T2-V5B2Si by MS2 => theoretical E_gap 0.0 eV
cobalt rhodite (Fd-3m), +2% biaxial strain in the (001) plane by DFT-PBEsol => average volume per atom 11 Å^3/atom
AlCuNi (I4mm), +2% biaxial strain in the (100) plane, other dimensions held by LDA (VWN) => DOS near EF (about ±0.2 eV) 0.455 states/eV per atom, average electron speed at the Fermi level 6.457 10⁵ m/s
ordered Sn0.4Ge0.3Si0.3 (Imm2), +1.5% uniaxial strain along [001], other dimensions held by DFT-PBEsol => DOS near EF (about ±0.2 eV) 0.090 states/eV per atom
GeSb2S2Te2 (R3m) by MACE-MPA-0 (machine-learned potential) (remark: doubtful: it includes the strain energy of another functional's geometry) => ΔHf 0.0 eV per atom
half-Heusler CoNbSb, +2.4% biaxial strain in the (001) plane, other dimensions held by DFT-r2SCAN (remark: without LO-TO splitting) => highest phonon wavenumber at q = 0 (without LO–TO splitting) 206 1/cm
cadmium(II) sulfide (P6_3mc), +1% biaxial strain in the (10-10) plane, other dimensions held by DFT (LDA) => average electron effective mass 0.09 m_e [lab value: unstrained CdS (phase not stated): electron mass 0.21 m_e (averaged effective mass)]
beta-iron monoboride, +0.8% biaxial strain in the (001) plane by DFT-PBEsol => theoretical E_gap 0.0 eV [lab value: unstrained FeB (Pnma): band gap 0 eV (a metal, no gap)]